{"formula": "cubic HgK2Se", "sg": "Fm-3m, cubic", "xc": "r2SCANh", "theoretical band-gap energy [eV]": 2.6}
{"formula": "trigonal CrW2Se4Te2", "sg": "P3m1, trigonal", "case": "-3.6% [0001] uniaxial strain, lateral dimensions fixed", "xc": "HSEsol", "remark": "not the ground state; doubtful", "theoretical band-gap energy [eV]": 1.2}
{"formula": "monoclinic SnGe3C2", "sg": "Cm, monoclinic", "case": "at p = 2 GPa", "xc": "HSE12s", "theoretical band-gap energy [eV]": 0.0}
{"formula": "tetragonal InCsSe2", "sg": "I-4m2, tetragonal", "case": "with the lattice vectors of CsInTe2", "observed": "unstrained InCsSe2 (phase not stated): band gap = 2.81 eV", "xc": "DD-r2SCANH", "theoretical band-gap energy [eV]": 1.7}
{"formula": "tetragonal HgIn2LaSi", "sg": "I4mm, tetragonal", "xc": "HSE06", "theoretical band-gap energy [eV]": 0.0}
{"formula": "trigonal Sr3AsP", "sg": "P3m1, trigonal", "xc": "HSE06", "remark": "doubtful: it relaxed to a cell whose proportions differ from the given one's by over 8%", "theoretical band-gap energy [eV]": 1.9}
{"formula": "trigonal InCuAg4", "sg": "P3m1, trigonal", "xc": "r²SCAN", "theoretical band-gap energy [eV]": 0.0}
{"formula": "monoclinic InAu", "sg": "C2/m, monoclinic", "observed": "InAu (phase not stated): band gap = 0 eV (a metal, no gap)", "xc": "LDA", "theoretical band-gap energy [eV]": 0.0}
{"formula": "ZrNi4Zn", "sg": "F-43m", "xc": "HSE12+SOC", "theoretical band-gap energy [eV]": 0.0}
{"formula": "rhombohedral IrLaH6", "sg": "R-3m, rhombohedral", "case": "under biaxial strain of +2.4% in the (11-20) plane", "xc": "HSE06", "theoretical band-gap energy [eV]": 3.3}
{"formula": "trigonal Ga3Sr3Ge2SbO14", "sg": "P321, trigonal", "case": "+3% biaxial (0001) strain at constant perpendicular cell length", "xc": "HSE06", "theoretical band-gap energy [eV]": 4.7}
{"formula": "BaCaCd2Ag2", "sg": "P-3m1", "xc": "r2SCAN+SOC", "theoretical band-gap energy [eV]": 0.0}